Calculated properties

Formula; Space group; System; Theory; Remark; Result
MoO2Cl2 adsorbed on (112)-oriented, Si-terminated tetragonal MoSi2 after prior adsorption of 4.8 Cl atoms/nm²; -; lateral cell area: 1.24 nm²; rev-vdW-DF2; "the surface itself rearranges; the layer rearranges into a higher form than its reference, and a lower one may exist"; minimum Mo(ads)-Mo(surf) bond distance 3.12 Å
TiSi2(C54)(001), rearranged from the bare surface, at 3.8 adsorbed F per nm²; -; reaction F(g) → F(surface), A = 1.57 nm² per surface cell; RPBE//r²SCAN+rVV10; "not checked against measurements; a rebuilt layer, which a real surface needn't reach"; mean reaction energy between zero coverage and this coverage -5.18 eV
the gas-phase protolysis Cu(P(CH3)3)Cp + HI → Cu(P(CH3)3)I + CpH; -; -; transition-state theory with Eckart tunneling on PW6B95-D3(BJ)//ωB97X-D3(BJ); the same calculation in ωB97M-V missed its lab check on rates; "decadic logarithm of the reaction rate constant in cm³ per molecule per second at 100 °C in the high-pressure limit -14.7; decadic logarithm of the reaction rate constant in cm³ per molecule per second at 200 °C in the high-pressure limit -14.5; decadic logarithm of the reaction rate constant in cm³ per molecule per second at 300 °C in the high-pressure limit -14.4; decadic logarithm of the reaction rate constant in cm³ per molecule per second at 400 °C in the high-pressure limit -14.3"
COOH adsorbed on O-precovered Ru(0001) with 5.9 O atoms per nm²; -; lateral cell area: 1.02 nm²; r²SCAN+rVV10//rev-vdW-DF2; the same calculation in rev-vdW-DF2 missed its lab check on clean surfaces; "formation energy relative to H2O(g), CH4(g) and H2(g) 1.31 eV; shift in adsorption energy vs. the clean surface (positive if weaker) 0.21 eV"
amorphous In-Ga-Zn oxide (In:Ga:Zn = 1:2:1); -; "O atom (bonded to 2 Ga and 1 Zn; 3.82 Å from the defect) at an O vacancy with two H 2.2 and 4.7 Å away (charge +2; as one H on metal and a hydroxyl; the missing O was bonded to 2 In, 1 Ga and 1 Zn; the metals nearest to the vacant site are Zn at 2.0 Å, Ga at 2.1 Å, In at 2.5 Å, In at 2.9 Å and Ga at 3.2 Å)"; r2SCAN; "not checked against measurements; a learned potential made the glass; without the cell's charged background, about 0.2 eV higher per unit of positive charge; with the core hole its sign may differ"; "ΔE_B(O 1s, initial state) with respect to the pristine-film O average 0.25 eV; O 1s BE shift (initial state only, same atom, defective minus pristine) -0.02 eV"
adlayer of PtCp on Pt(111); -; lateral cell area: 1.69 nm²; rev-vdW-DF2; lies above a mixture of thinner and denser layers in rev-vdW-DF2; "work function at a coverage of 1.8 per nm² 4.07 eV; average net Bader charge on each adsorbate at 1.8 nm^-2 0.19 e; work function at a coverage of 3.0 per nm² 3.77 eV; average net Bader charge on each adsorbate at 3.0 nm^-2 0.12 e"
monoclinic gallium sesquioxide; -; Zr–H complex (Zr_Ga–H_i), charge 0, on the Ga site with 6 O at 1.94 to 2.07 Å, atom: O with 2 Ga at 1.86 Å and 1 Zr at 2.07 Å, 2.1 Å from the defect; r2SCAN; -; "ground-state partial charge on oxygen from Bader analysis -1.31 e; Δq_Bader(O) relative to the pristine bulk -0.01 e"
OH-covered a-SiO2 with 4.1 OH sites per nm²; -; reaction O-H* + SiMe2Cl2 → O-SiMe2Cl* + HCl (first ligand exchange), lateral cell size 1.45 nm²; rev-vdW-DF2//r²SCAN+rVV10; "not checked against measurements; one patch of a glass that a learned potential made"; "ΔE_ads of the pre-reaction complex (negative when bound) -0.79 eV; net energy change from isolated reactants to isolated products -0.31 eV; energy of reaction ΔE_r at the most favourable site studied (reactants and products both separated) -0.57 eV; ΔE_rxn from separated reactants to products still adsorbed on the surface -0.60 eV; desorption energy of the gaseous byproduct 0.30 eV"
cleavage of the In–O bond by aqueous F⁻ in the InCl2(H2O)-OIn(OH)2(H2O) cluster model of In2O3; -; 3 additional explicit water molecules, 1 M etchant, pathway in which the metal first binds the incoming group; r²SCAN-D4/SMD//B3LYP-D4; "this method missed its lab check; the change with temperature is unreliable; the metal has fewer neighbors than in many solids, so may react far more easily than its film; the metal may hold too few waters; ωB97M-V's barriers on metals are below measured ones; forms with a further bridge, which can be much lower, were left out"; log10 of the Eyring rate constant per bond (s⁻¹) at 80 °C and 1 M etchant 6.8
amorphous Si3N4 with 4.3 NH2 and 4.3 NH per nm²; -; "etch step (*N)SiF3 + HF(g) + H2O(g) → *NH + H2O(g) + SiF4(g) (HF breaking the last Si-N back bond, with H2O as the proton's relay; once the site has reacted with 2 HF), at the Si that starts bonded to F at 1.58, F at 1.58, F at 1.58 and N at 1.67 Å, whose 1.67 Å bond breaks, 1.16 nm² cell"; r²SCAN+rVV10; "this method missed its lab check on barriers; a proton is already shared or passed in the adsorbed state; its edge-sharing tetrahedra may be unusually reactive; one patch of a glass that a learned potential made; one site of one small amorphous model; the surface is metastable, as it has a lower form"; E_a (from the adsorbed state) 1.35 eV
non-crystalline In-Zn oxide of metal composition In:Zn = 5:1; -; "O atom (of a hydroxyl; neighbours In at 2.22 Å (which has 5 O), In at 2.26 Å (5 O), In at 2.27 Å (6 O); H at 1.002 Å; 1.0 Å from the defect) at interstitial H (charge +1; as a hydroxyl; nearest metals In at 2.5 Å, In at 2.6 Å, In at 2.7 Å, In at 2.8 Å and Zn at 2.9 Å)"; LAK on r²SCAN geometries; "such values missed their lab check; a learned potential made the glass"; "C_Q(¹⁷O) -4.40 MHz; asymmetry parameter of the nuclear quadrupole interaction 0.62"
indium on the phosphorus site near the Al2O3/indium-terminated InP(001) interface; -; 4.7 Å into the InP from interface 2, the lower cation-terminated (001) face of InP against Al2O3, at a site bonded to 4 In; HSE06; "one site in one model; one charge is only metastable; this method missed its lab check"; "thermodynamic charge-state transition energy (-1/-2) from the valence band top of InP 1.40 eV; (-1/-2) charge transition level below the CBM of InP -0.08 eV; E(-1/-2) − E_V, with E_V of amorphous Al2O3 2.67 eV; CTL (-1/-2) depth below the a-Al2O3 CBM 2.77 eV"
CH3CH2O on acac-precovered Rh(111) (1.9 acac/nm²); -; 1.57 nm² cell, acac: acetylacetonate; rev-vdW-DF2; "this method missed its lab check on clean surfaces; the clean surface's cell may differ in width"; shift in adsorption energy vs. the clean surface (positive if weaker) 0.12 eV
solid Mo(C5H5)(allyl)(CO)2; -; hypothetical molecular solid isotypic with the chromium analogue, ordered approximant of a disordered crystal, P21/c, Z(primitive) = 8; r²SCAN-D4//rev-vdW-DF2; "the same calculation in rev-vdW-DF2 missed its lab check on differences between like compounds; melting and decomposition are ignored; this method overstates metal-organics' vapor pressures, on average over tenfold"; "log10 of the vapor pressure in Pa at 25 °C 1.1; log10 of the vapor pressure in Pa at 75 °C 3.2; log10 of the vapor pressure in Pa at 125 °C 4.7; subl. temp. (VP = 1 mmHg) 321 K"
a Si dangling bond (backed by one Ge, one O and one Si) near the interface of HfO2/SiO2 on Si0.75Ge0.25(001) strained to Si; -; 0.6 Å into the Si0.75Ge0.25 from interface 1, the upper (001) face of Si0.75Ge0.25 against SiO2, total charge 0, reaction: Si-H + H2S → Si-SH + H2; r²SCAN+rVV10; "one path at one site in one model; an end point may not be fully relaxed; the reactants have a lower arrangement; the products have a lower arrangement; not checked against measurements"; energy change of the reaction (products minus reactants) 1.25 eV
the gas-phase protolysis MoH2Cp2 + HN(CH3)2 → MoH(N(CH3)2)Cp2 + H2; -; -; ωB97X-D3(BJ); -; "d(Mo-H) for the reacting bond of reactant 1 1.67 Å; MBO of the reacting Mo–H bond in reactant 1 0.84; Hirshfeld atomic charge on molybdenum in reactant 1 0.35 e; r(H-N) for the reacting bond of reactant 2 1.01 Å; Mayer bond order of the second reactant's reacting hydrogen–nitrogen bond 0.98"
Ru_6 cluster on monolayer MoTe2; -; lowest-energy geometry found, no chemical reaction with the support; rev-vdW-DF2; "the same calculation in r2SCAN+rVV10 missed its lab check; rests on an intact structure that is metastable against reacting with the surface; its magnetic state differs between methods"; "E/atom above the bulk metal 2.67 eV; cohesive energy per atom of the adsorbed cluster, including its bonding to the surface, vs. free atoms (positive = bound) 4.49 eV; ΔE of fission into supported clusters of size 4 and 2 3.07 eV; ΔE of fission into supported clusters of size 3 and 3 3.81 eV"
orthorhombic Hf0.5Zr0.5O2 between TiN(111) electrodes; -; "O atom (bonded to 1 Zr at 2.02 Å and 3 Ti at 2.07 to 2.12 Å; 2.9 Å from the defect's centre; 1.1 Å outside the electrode's outer plane that the polarization points towards) at Cl on O's site (1.6 Å into the orthorhombic Hf0.5Zr0.5O2 from the electrode's outer plane that the polarization points towards) in a stack"; r²SCAN ΔSCF; "atoms' shifts narrowly missed their lab check; one small model of the interface; includes a wider rearrangement of the stack; atoms move off their sites; the stack's own moments are left out; the shift's zero is unsure by a few tenths of an eV"; O 1s core-level shift vs. the average line 3–5.5 Å from the metal in pristine orthorhombic Hf0.5Zr0.5O2 -0.25 eV
non-crystalline In-Ga oxide of metal composition In:Ga = 1:5; -; "O atom (bonded to 1 In and 2 Ga; 2.68 Å from the defect) at an O vacancy (charge +2; the missing O was bonded to 1 In and 2 Ga; nearest metals Ga at 2.4 Å, Ga at 2.6 Å, In at 2.6 Å, In at 3.0 Å and Ga at 3.1 Å)"; r2SCAN; "not checked against measurements; a learned potential made the glass; includes a lasting rearrangement of the glass; without the cell's charged background, about 0.2 eV higher per unit of positive charge; with the core hole its sign may differ"; "ΔE_B(O 1s, initial state) with respect to the pristine-film O average 0.04 eV; O 1s BE shift (initial state only, same atom, defective minus pristine) -0.13 eV"
amorphous InGaZnO4 (cooled at 3 K/ps); -; O atom (neighbours Ga at 1.87 Å (which has 4 O), Ga at 1.88 Å (4 O), In at 2.21 Å (5 O)), defect-free, quenched sample 6, 1 eV broadening, energy scale calibrated to ZnO's measured peak; r²SCAN with half a core hole; "not checked against measurements; a learned potential made the glass"; "cross section at the 1st of 2 maxima in the O K-edge NEXAFS spectrum 1.01 Mb; σ_abs at O K-edge peak 2 of 2 1.25 Mb"
initially bare α-MoO3(010), after replacing 3.1 O per nm² by S; -; A = 1.29 nm² per surface cell; r²SCAN+rVV10; the slab may be too thin; "Q_Bader (mean) of added S bound to 1 Mo -0.39 e; average S–Mo bond length of added S bonded to 1 Mo 2.107 Å"
S-doped BAs (F-43m, 3.12% of As sites substituted, 1.1×10²¹ cm⁻³); -; periodic dopants in the neutral charge state, lattice vectors of the r2SCAN-relaxed undoped host, spin-orbit effects omitted; HSE06 on r²SCAN geometries; this method missed its lab check; "optical mass for the same number of electrons added to the frozen bands of the undoped host 0.368 m0; unscreened Drude plasma frequency of the pure host with equivalent rigid-band electron doping 2.07 eV"
gallium monophosphide; -; Ga-site Nb (Nb_Ga), M_tot = 2 μ_B at q = 0, M_tot = 1 μ_B at q = -1; r²SCAN + one-dimensional multiphonon theory with HSE06 coupling; "the spin is unsure; such values missed their lab check badly, and real capture can be far faster"; direct multiphonon electron capture cross-section at 300 K, charge state 0 1.1e-15 cm²
H-containing O vacancy near the interface of Al2O3 on an In-terminated InAs(001) surface; -; 0.4 Å into the amorphous Al2O3 from interface 1, the upper cation-terminated (001) face of InAs against Al2O3; TASK; "one site in one model; one charge is only metastable; the passivant doesn't stay bonded at the defect; includes a wider rearrangement of the stack; its depth differs with its charge; the same calculation in HSE06 missed its lab check"; thermodynamic charge-state transition energy (+3/+1) from the valence band top of InAs -0.47 eV
Ir(CH2CHCH2)(CO) on the (100) surface of iridium; -; -; RPBE//rev-vdW-DF2; the same calculation in rev-vdW-DF2 missed its lab check; energy of formation from Ir(s), CH4(g), H2O(g) and H2(g) 4.15 eV
hydroxylated α-Al2O3(0001), with 5.1 terminal OH and 5.1 bridging OH per nm²; -; reaction O-H* + WF6 → O-WF5* + HF (first ligand exchange), 1.37 nm² cell; HSE06-D3(BJ)//r²SCAN+rVV10; not checked against measurements; "ΔE_ads of the pre-reaction complex (negative when bound) -0.95 eV; net energy change from isolated reactants to isolated products -0.84 eV; ΔE_rxn from separated reactants to products still adsorbed on the surface -1.75 eV; desorption energy of the gaseous byproduct 0.92 eV"
B-diniobium pentoxide; No. 15; W at an interstitial site (W_i); r²SCAN with HSE06 band edges; "a lower state may be missing; a further charge may be stable"; lowest stable charge state 0.00 e
reaction Hf(MeCp)(CH3)* → Hf(MeCp)* + CH3* on Hf/N-terminated HfN(100); -; -; harmonic transition-state theory on RPBE//rev-vdW-DF2; -; "log₁₀ of the forward rate constant k_f (s⁻¹) at 200 °C 2.0; log₁₀ of the forward rate constant k_f (s⁻¹) at 300 °C 3.9; log₁₀ of the forward rate constant k_f (s⁻¹) at 400 °C 5.2; base-10 logarithm of the per-site reverse rate constant in s⁻¹ at 300 °C and unit coverages 5.0"
homogeneous gas-phase protolytic reaction between BH2CH3 and H2 producing BH3 and CH4; -; -; CCSD(T)//ωB97X-D3(BJ); -; ΔH_rxn at 298 K -4.8 kJ mol⁻¹
amorphous In-Ga-Zn oxide (In:Ga:Zn = 5:1:6); -; "O atom (of a hydroxyl; neighbours In at 2.06 Å (which has 6 O), In at 2.42 Å (5 O); H at 0.983 Å; 0.98 Å from the defect) at interstitial H (charge +1; as a hydroxyl; nearest metals Ga at 2.4 Å, In at 2.6 Å, Zn at 2.9 Å, In at 3.1 Å and In at 3.2 Å)"; r²SCAN ΔSCF; "a learned potential made the glass; without the cell's charged background, about 0.2 eV higher per unit of positive charge"; O 1s core-level binding energy shift relative to the O average in the defect-free film 0.91 eV
non-crystalline In-Zn oxide of metal composition In:Zn = 1:3; -; "Zn atom (bonded to 5 O; 3.37 Å from the defect) at an O vacancy holding one H (charge -1; as H on metal; the missing O was bonded to 3 In and 1 Zn; nearest metals In at 1.6 Å, In at 2.0 Å, Zn at 2.3 Å, In at 2.7 Å and In at 3.6 Å)"; HSE06 on r²SCAN geometries; "such values missed their lab check; a learned potential made the glass; it may ionize in a larger cell; metals trap two of the electrons, and in HSE06 such forms are almost never as stable as charge +1"; ⁶⁷Zn quadrupole coupling constant (C_Q) 22.2 MHz
encounter complex of InF3 and HN(CH3)2 in the gas-phase protolysis yielding In(N(CH3)2)F2 and HF; -; S = 0; ωB97M-V//ωB97X-D3(BJ); not checked against measurements; enthalpy minus the summed enthalpies of the isolated reactants, all at 298 K -160.3 kJ mol⁻¹